ordered Ni₃Ge₀.₂Si₀.₈ (space group P4/mmm) by DFT-r2SCAN => electronic DOS at the Fermi energy 0.48 per eV per atom
CaMg2Zn10 (space group Fmmm) by DFT-r2SCAN => electronic DOS at the Fermi energy 0.29 per eV per atom
La6P5F (space group C2/m) by r2SCAN+rVV10 => electronic DOS at the Fermi energy 0.30 per eV per atom
Y₁₂Ni₅Bi (space group Immm) by DFT-r2SCAN => electronic DOS at the Fermi energy 0.84 per eV per atom
FeNi2Ir (space group Pmmn) by DFT-r2SCAN => electronic DOS at the Fermi energy 0.38 per eV per atom
hexagonal Laves phase GdOs₂ by DFT-r2SCAN => electronic DOS at the Fermi energy 0.88 per eV per atom
La₂Ni₉Al₁₆ (space group Immm) by DFT-r2SCAN => electronic DOS at the Fermi energy 0.31 per eV per atom
Y2Zr4Al3C3 (space group C2/c) by DFT-r2SCAN => electronic DOS at the Fermi energy 0.36 per eV per atom
La₄PdPt₃ (space group Pmm2) by DFT-r2SCAN => electronic DOS at the Fermi energy 0.73 per eV per atom
LiY₃S₄ (space group Pm3̄m) by DFT-r2SCAN => electronic DOS at the Fermi energy 0.21 per eV per atom
Hf₂Fe (space group Fd3̄m) by DFT-r2SCAN => electronic DOS at the Fermi energy 0.63 per eV per atom
Ca2IrAu (space group P4/mmm) by DFT-r2SCAN => electronic DOS at the Fermi energy 0.25 per eV per atom